At the ωB97M-V//r²SCAN+rVV10 level, tetrakis(dimethylamido)hafnium adsorbed on a full inhibitor layer of butanethiol (bound by BuSH → C4H9S* + H*; 0.7 per nm²) on SiO<sub>2</sub> (amorphous, dried, strained exposed Si, 1.4 free OH/nm²) (surface cell area 1.45 nm²) (remark: not checked against measurements; one patch of a glass that a learned potential made; the slab has a lower form) shows an adsorption energy for molecular (undissociated) adsorption, negative if favourable of -2.26 eV.